Simulation summary

- tetragonal Mn₅Co₃ (P4/mmm, no. 123): r²SCAN shear modulus of elasticity 89 GPa, E-modulus 222 GPa
- stannite Cu2ZnGeSe4 (I-42m): r²SCAN shear modulus of elasticity 30 GPa, E-modulus 79 GPa
- cubic YZrFe₄ (F4̄3m, no. 216): r²SCAN shear modulus of elasticity 70 GPa, E-modulus 174 GPa
- orthorhombic Ca₃Pd₄Si₄ (Immm, no. 71): r²SCAN shear modulus of elasticity 39 GPa, E-modulus 103 GPa